Formula; Symmetry; Case; Method; Remark; Result
tantalum(III) nitride (TaN); P6̄2m; oxygen in an interstitial position, H₂O and H₂ partial pressures of 1 bar each, compound formation neglected; RPBE on rescaled r2SCAN geometries; not checked against measurements; "log10 of the solubility in O atoms per host atom (100 °C) -10.4; log10 of the solubility in O atoms per host atom (400 °C) -7.0; log10 of the solubility in O atoms per host atom (800 °C) -5.3"
cobalt metal (Co); Fm3̄m; oxygen in an interstitial position, ferromagnetic, p(O₂) = 1 bar, assuming no compound formation; r2SCAN on rescaled RPBE geometries; "the same calculation in RPBE missed its lab check on heats of solution; this functional tends to overestimate metals' moments"; "log10 of the solubility in O atoms per host atom (400 °C) -2.5; log10 of the solubility in O atoms per host atom (800 °C) -3.2"